Computed values

formula; space group; case; method; result
Ni7Si; Fm-3m, No. 225; (111) slab; the study of adsorption in BEEF-vdW (on RPBE's structures); "spread of the adsorption energy of H over BEEF-vdW's ensemble 0.08 eV; spread of the adsorption energy of S over BEEF-vdW's ensemble 0.18 eV; spread of the adsorption energy of H less that of S over BEEF-vdW's ensemble 0.14 eV"
CaMgGeO4; Pnma, No. 62; neutral V_O defect, O-rich; DFT-r2SCAN; formation energy 4.10 eV
CsTlO; C2/m, No. 12; -; DFT-HSE06; calculated band gap 2.19 eV
Sr16RuSi7O32; P1, No. 1; -; r2SCAN0; density 4.70 g/cm³